DFT results

BiBrO (Pnma)
functional: r²SCAN+D3(BJ)
ρ: 7.730 g/cm³
mean nearest-neighbor separation: 2.460 angstrom
lattice parameter a: 7.349 angstrom
b: 3.885 angstrom
length of lattice vector c: 9.177 angstrom
mean bond length between the O site and its 3 nearest neighbours: 2.220 angstrom
measured: BiBrO (P4/nmm): density = 8.1 g/cm³

PtSi (Pmmn)
functional: DFT-PBEsol
ρ: 12.93 g/cm³
mean nearest-neighbor separation: 2.423 angstrom
lattice parameter a: 3.391 angstrom
b: 3.416 angstrom
length of lattice vector c: 4.948 angstrom
minimum pair distance r_min around Pt sites: 2.423 angstrom
measured: PtSi (orthorhombic, Pnma): density = 12.4 g/cm³ (298 K)

orthorhombic CuSe
functional: DFT-r2SCAN
ρ: 6.015 g/cm³
mean nearest-neighbor separation: 2.358 angstrom
lattice parameter a: 3.925 angstrom
b: 7.016 angstrom
length of lattice vector c: 17.15 angstrom
minimum pair distance r_min around Cu sites: 2.287 angstrom
measured: CuSe (klockmannite (α), P63/mmc): density = 5.99 g/cm³

AuSb2 (Fm-3m)
functional: DFT-PBEsol
remark: doubtful
ρ: 9.422 g/cm³
measured: AuSb2 (aurostibite, Pa-3): density = 9.91 g/cm³ (from X-ray cell)

Al₃CoNiRu (P4mm)
functional: DFT-PBE
ρ: 6.617 g/cm³
mean nearest-neighbor separation: 2.522 angstrom
lattice parameter a: 2.958 angstrom
length of lattice vector c: 8.595 angstrom
mean bond length between the Ru site and its 14 nearest neighbours: 2.723 angstrom

CdPPbSb (R3m)
functional: DFT-PBEsol
ρ: 6.224 g/cm³
mean nearest-neighbor separation: 2.639 angstrom
lattice parameter a: 4.456 angstrom
length of lattice vector c: 21.98 angstrom
mean bond length between the Pb site and its 4 nearest neighbours: 2.782 angstrom

B1 PbTe
functional: DFT-PBEsol
ρ: 8.318 g/cm³
mean nearest-neighbor separation: 3.221 angstrom
lattice parameter a: 6.442 angstrom
mean bond length between the Pb site and its 6 nearest neighbours: 3.221 angstrom
measured: density = 8.16 g/cm³ (altaite, 293 K), a = 6.44 Å (NaCl type (B1))

6H-SiC (P63mc), started as P63mc (form 1)
functional: DFT-PBE
ρ: 3.172 g/cm³
mean nearest-neighbor separation: 1.895 angstrom
lattice parameter a: 3.095 angstrom
length of lattice vector c: 15.19 angstrom
minimum pair distance r_min around Si sites: 1.894 angstrom
measured: density = 3.21 g/cm³ (6H), a = 3.073, c = 15.118 Å (hexagonal)

Cl₆HfZr (P3̄1m)
functional: rev-vdW-DF2
ρ: 3.868 g/cm³
mean nearest-neighbor separation: 2.518 angstrom
lattice parameter a: 6.318 angstrom
length of lattice vector c: 5.991 angstrom
mean bond length between the Hf site and its 6 nearest neighbours: 2.513 angstrom

Cu₂Rb₂SeTe (P4mm)
functional: DFT-r2SCAN
ρ: 5.142 g/cm³
mean nearest-neighbor separation: 2.912 angstrom
lattice parameter a: 4.537 angstrom
length of lattice vector c: 7.917 angstrom
mean bond length between the Rb site and its 9 nearest neighbours: 3.523 angstrom

Cu₂FP (R3̄m)
functional: DFT-PBEsol
ρ: 6.037 g/cm³
mean nearest-neighbor separation: 2.322 angstrom
lattice parameter a: 3.021 angstrom
length of lattice vector c: 18.49 angstrom
mean bond length between the Cu site and its 6 nearest neighbours: 2.327 angstrom

AlInO₃ (C2/m)
functional: DFT-PBEsol
ρ: 5.779 g/cm³
mean nearest-neighbor separation: 1.927 angstrom
lattice parameter a: 11.20 angstrom
b: 3.055 angstrom
length of lattice vector c: 6.572 angstrom
β (conventional cell): 104.2 degrees

Ni3Fe (Fm-3m)
functional: DFT-PBE
ρ: 8.582 g/cm³
mean nearest-neighbor separation: 2.443 angstrom
lattice parameter a: 5.641 angstrom
minimum pair distance r_min around Ni sites: 2.443 angstrom

As₆BGa₅ (Pmm2)
functional: DFT-PBEsol
ρ: 5.331 g/cm³
mean nearest-neighbor separation: 2.324 angstrom
lattice parameter a: 3.887 angstrom
b: 11.72 angstrom
length of lattice vector c: 5.529 angstrom
mean bond length between the B site and its 4 nearest neighbours: 2.172 angstrom

Hf₃N₈Zr₃ (R3̄m)
functional: DFT-PBEsol
ρ: 8.283 g/cm³
mean nearest-neighbor separation: 2.113 angstrom
lattice parameter a: 6.387 angstrom
length of lattice vector c: 15.69 angstrom
mean bond length between the Hf site and its 6 nearest neighbours: 2.188 angstrom

S₂SnTe₂Zr (P6̄m2)
functional: rVV10
ρ: 5.399 g/cm³
mean nearest-neighbor separation: 2.837 angstrom
lattice parameter a: 3.828 angstrom
length of lattice vector c: 12.82 angstrom
mean bond length between the Sn site and its 6 nearest neighbours: 2.751 angstrom

L12 Cu₃Pd (Pm3̄m), -1% isotropic strain within the (001) plane
functional: DFT-PBEsol
ρ: 10.16 g/cm³
mean nearest-neighbor separation: 2.559 angstrom
minimum distance from Pd to its nearest neighbors: 2.559 angstrom
maximum first-shell bond length around palladium: 2.590 angstrom
out-of-plane strain normal to (001): 1.347 %

Co₂Pd₃Si₁₀ (I4/mmm)
functional: DFT-r2SCAN
ρ: 5.533 g/cm³
mean nearest-neighbor separation: 2.369 angstrom
lattice parameter a: 3.806 angstrom
length of lattice vector c: 29.76 angstrom
mean bond length between the Pd site and its 8 nearest neighbours: 2.490 angstrom